DFT results

compound & system & method & remark & quadrupolar coupling constant CQ of ¹¹⁵In [MHz] & spin-up minus spin-down electron count in the atom's Voronoi cell [electrons] \\
\hline
c-diindium trioxide & F(O)-C(O) pair, charge 0, spin 1/2, about C1 symmetry, nucleus: In with 1 C at 2.11 Å and 4 O at 2.14 to 2.28 Å, 2.11 Å from the atom with the most spin & DD-PBE0 on HSE06 geometries & this charge is never the stable one & -457 & 0.006 \\